ε-Au$_3$In(100) surface, 4.7 Å thick film
functional: PBEsol
calculated electronic band gap: 0.00 eV

HfMo$_2$ (No. 227)
functional: LDA
electronic density of states near the Fermi level (within about 0.4 eV): 0.579 states/eV per atom

rhombohedral CsGeBr3 (R3m), (11-20) surface, 8.0 Å film
functional: PBE+D3
VBM depth below vacuum: 5.80 eV

elemental selenium (No. 152)
functional: LDA
unit cell dimension a: 3.944 Å
c: 5.136 Å
expt.: a = 4.35, c = 4.96 Å (hexagonal (gray, γ), 291 K)